Calculated properties

Q: What does rev-vdW-DF2 give for hexagonal Sc5Si3 (P6_3/mcm)?
A: The near-Fermi-level density of states (DOS, window half-width ≈ 0.4 eV) is 0.700 states/eV per atom.

Q: What does HSE give for a two-dimensional crystal of orthorhombic Pb2SBr2 (Cmcm) (1L)?
A: The ionization potential is 5.9 eV.

Task: estimate the GGA-PBEsol result for a (110) surface slab of SnCaO3 (with a thickness of about 12 Å, orientation given in the ordered crystal's own axes).
Answer: lattice parameter a 5.394 Å, lattice constant b 7.526 Å, mean NN distance 2.078 Å and height difference Δz between the highest and lowest atoms 10.85 Å

Q: What does r²SCAN give for Pd incorporated on the Pt sublattice in Cr3Si-type PtTi3 (1 out of 8)?
A: The substitution energy E_sub is 1.4 eV.

Task: estimate the r²SCAN result for a neutral Cu interstitial in MoCu3Te4 (P-43m) (32-atom cell).
Answer: near-Fermi-level density of states (DOS, window half-width ≈ 0.4 eV) 0.706 states/eV per atom

Q: What does GGA-PBEsol give for Gd2Ge2O7 (C2/m)?
A: The formation enthalpy is -2.6 eV atom⁻¹.

Task: estimate the r²SCAN result for a sheet of Mo2SSe2Te (remark: doubtful).
Answer: E_vac − E_CBM 3.6 eV

Q: What does r²SCAN give for Sn incorporated on the Pt sublattice in fluorite-type Al2Pt (1 out of 16)?
A: The near-Fermi-level density of states (DOS, window half-width ≈ 0.4 eV) is 0.349 states/eV per atom.

Task: estimate the GGA-PBEsol result for monoclinic CdCu2GeTe4 (C2).
Answer: lattice parameter a 8.613 Å, lattice constant b 12.15 Å, cell length c 6.089 Å, theoretical density 6.058 g/cm3, mean NN distance 2.588 Å and average distance from Cd to its 4 nearest neighbors 2.787 Å
In experiments on CdCu2GeTe4 (stannite, I-42m), the density is 6.12 g/cm³ (300 K, X-ray).

Q: What does GGA-PBEsol give for Zn incorporated on the As sublattice in hexagonal AlMn4C2As (P-6m2) (1 out of 4) (remark: doubtful)?
A: The total spin moment m_s of the cell is 26.25 μB.

Q: What does HSE give for the neutral Si vacancy (5-fold site) in tetragonal NiMgSi3 (I4mm) (25-atom cell, chemical potentials of the pure elements) (remark: doubtful: it includes the strain energy of another functional's geometry)?
A: The defect formation energy is 1.1 eV.

Q: What does TASK give for a neutral Ge interstitial in ScGe (Pnma) (32-atom cell)?
A: The near-Fermi-level density of states (DOS, window half-width ≈ 0.4 eV) is 0.423 states/eV per atom.

Q: What does GGA-PBEsol give for hexagonal AlZn3Sc2 (P6_3/mmc)?
A: The cell volume per atom is 17 Å³ per atom.

Task: estimate the GGA-PBEsol result for a (100)-oriented tetragonal PdCo3 surface (I4/mmm) (t_film = 5.4 Å).
Answer: surface energy 2.6 J m-2

Q: What does PET-OMat-S (machine-learned potential) give for PdNiSn (P21/m)?
A: The cell volume per atom is 16 Å³ per atom.

Task: estimate the r²SCAN result for the neutral Ti vacancy (10-fold site) in orthorhombic Ir2Ti3Si3 (Cmcm) (supercell size: 48 atoms).
Answer: mean outward displacement of first-shell atoms from the defect site -0.032 Å and largest host-atom relaxation distance 0.136 Å